DFT results

compound, symmetry, case, functional, remark, result
low-density amorphous structure of InGaZnO4 at 5.24 grams per cubic centimetre, -, "O atom (bonded to 1 In, 1 Ga and 2 Zn; 2.56 Å from the defect) at an O vacancy (charge +2; the missing O was bonded to 2 Ga and 2 Zn; nearest metals Zn at 1.8 Å, Zn at 2.5 Å, Ga at 2.5 Å, Ga at 2.6 Å and Zn at 3.5 Å)", r2SCAN, "not checked against measurements; a learned potential made the glass; includes a lasting rearrangement of the glass; without the cell's charged background, about 0.2 eV higher per unit of positive charge; with the core hole its sign may differ", initial-state O 1s binding-energy shift (relative to its element's mean in the defect-free film) 0.13 eV; initial-state O 1s binding-energy shift (relative to the same atom without the defect) 0.23 eV
isolated system of one neutral cesium atom and one neutral osmium atom, -, "lowest-energy state found, classical scattering from the repulsive branch, as a function of c.m. collision energy", scalar-relativistic r2SCAN, not checked against measurements, momentum-transfer cross section (at 100 eV) 5.74 Å²; momentum-transfer cross section (at 300 eV) 3.81 Å²; momentum-transfer cross section (at 1000 eV) 2.22 Å²; momentum-transfer cross section (at 3000 eV) 1.25 Å²
perovskite-type SrTiO3 in which barium replaces 3 of the strontium atoms in 4 formula units, -, "lowest arrangement found, (110) film clamped to the lattice of SrRuO3, space group Pmm2", HSE06 on r2SCAN+rVV10 geometries, not checked against measurements; for one orientation of the dopants, computed band gap 3.5 eV
W(110) with 0.9 Cl/nm² on the terrace, -, "etch step *WOCl2 + *Cl → WOCl3(g) (the W is an adatom, and takes Cl from the terrace), 1.13 nm^2 surface supercell", r2SCAN+rVV10, not checked against measurements; the open-shell product is less sure, reaction energy (to the separated products) 5.98 eV; desorption energy of the gaseous product 5.00 eV; desorption energy of the gaseous product (from its lowest adsorbed form found) 5.21 eV
Ti, "P63/mmc, #194", "interstitial F diffusion, direction of slowest transport, nearly the same in all directions", PBEsol + harmonic transition-state theory on rescaled r2SCAN geometries and vibrations, not checked against measurements, log10 of the diffusivity in m²/s (100 °C) -25.0; log10 of the diffusivity in m²/s (400 °C) -16.5; log10 of the diffusivity in m²/s (800 °C) -12.6; activation energy of diffusion (Arrhenius slope at 400 °C) 1.41 eV; log10 of the diffusion prefactor D0 in m²/s (400 °C) -6.0
w-AlN:Er with Er at 50% of cation sites, -, "stress-free, Al24Er24N48 SQS supercell, one configuration", r2SCAN+rVV10, -, volume per cation site 26.98 Å³; c/a ratio 1.471; mean internal parameter u 0.4067
wurtzite AlN, P63mc, "Re on Al's site, charge 0", r2SCAN, such values missed their lab check, initial-state N 1s binding-energy shift from the perfect crystal (mean over 3 atoms 2.0 Å from the defect's centre) 0.40 eV; initial-state N 1s binding-energy shift from the perfect crystal (one atom 2.2 Å from the defect's centre) 0.19 eV; initial-state N 1s binding-energy shift from the perfect crystal (one atom 2.6 Å from the defect's centre) 0.67 eV; initial-state N 1s binding-energy shift from the perfect crystal (mean over 2 atoms 3.6 Å from the defect's centre) 0.12 eV
Ni(CH2CHCH)* on the Ni-terminated δ-Ni2Si(100) surface (axes b < a < c), -, -, RPBE//rev-vdW-DF2, the same calculation in rev-vdW-DF2 missed its lab check, "formation energy (against Ni(s), CH4(g) and H2(g)) 3.74 eV"
bare (111)-oriented gold surface, -, "ordered monolayer of the carboxylic acid C19H38O2 (R-COOH → RCOO* + ½ H2, R = octadecyl)", optB88-vdW on rev-vdW-DF2 geometries, this kind of calculation missed its lab check; without the herringbone reconstruction, "packing density with the lowest energy per molecule (out of 3.92, 4.58 and 5.49) 5.49 molecules/nm²"
"wz-ZnO with La and compensating vacancies on 4.17% and 2.08% of the cation lattice sites, respectively", -, "fully relaxed, single Zn45La2O48 SQS, single domain", r2SCAN, not checked against measurements, elastic constant C11 182 GPa; elastic constant C12 111 GPa; elastic constant C13 96 GPa; elastic constant C33 193 GPa; elastic constant C44 35 GPa
α-cristobalite SiO2 cut along the (101) plane and hydroxylated to 4.9 Q³ Si–OH groups per nm², -, "etch step (*O)3Si(SH) + HCl(g) → (*O)2SiCl(SH) + *OH (HCl breaking the Si-O back bond), supercell cross-section 1.63 nm²", HSE06-D3(BJ)//r2SCAN+rVV10 with a ωB97M-V cluster correction, not checked against measurements, adsorption energy before reaction (negative if bound) -0.43 eV; reaction energy (from the separated reactants to the product) 0.97 eV
Mo3Al, "Pm-3n, #223", "(100) face, outer planes as cut: Mo/AlMo2/Mo/AlMo2 at depths of 0.0/1.2/2.5/3.7 Å", r2SCAN+rVV10//rev-vdW-DF2, not checked against measurements, surface energy (at mid-range chemical potentials) 3.5 J/m²